Calculated properties

Compound  System  Method  ⁷Li Fermi contact coupling A_iso [MHz]  ⁷Li dipolar hyperfine coupling T (A∥ = a_iso + 2T) [MHz]  C_Q(⁷Li) [MHz]  Spin-up minus spin-down electron count in the atom's Voronoi cell [electrons]
wurtzite GaN  Li-Mn pair (LiGa–MnGa), charge -2, spin 2, about Cs symmetry, nucleus: Li with 4 N at 2.02 to 2.16 Å, part of the defect, 3.07 Å from the atom with the most spin  r2SCAN on HSE06 geometries  0.13  1.01  -0.10  0.000